Sr2CdBi2 (space group Cmc21), (011) surface
functional: r2SCAN+rVV10
specific surface energy: 0.7 J m-2

Ga4Zr3O12 (20-1) (space group C2/m)
functional: r2SCAN
specific surface energy: 1.1 J m-2

Sm5Ir3 (111) (space group P4/ncc)
functional: r2SCAN
specific surface energy: 1.1 J m-2

ZnIn2SnAs4 (102) (space group I-4)
functional: r2SCAN+rVV10
specific surface energy: 0.8 J m-2

MgSiTeO6 (110) (space group P4_2nm)
functional: r2SCAN
specific surface energy: 1.3 J m-2

gallium antimonate (101) (space group P-42_1m)
functional: r2SCAN+rVV10
specific surface energy: 1.6 J m-2

Zn10Ni3O16 (310) (space group C2/m), spin polarisation off
functional: r2SCAN+U
specific surface energy: 1.1 J m-2

ZnSi2PN5 (space group Cmc21), (111) surface
functional: r2SCAN
remark: may be polar
specific surface energy: 2.2 J m-2

Sr7Ag3 (0001) (space group P6_3mc)
functional: r2SCAN
specific surface energy: 0.5 J m-2

chalcopyrite CuBTe2 (211)
functional: r2SCAN
specific surface energy: 0.5 J m-2

LiMgTi2TaC2O3 (113) (space group P2_1/m)
functional: r2SCAN
specific surface energy: 1.3 J m-2

RhSnSbO6 (010) (space group Pc)
functional: r2SCAN
specific surface energy: 1.8 J m-2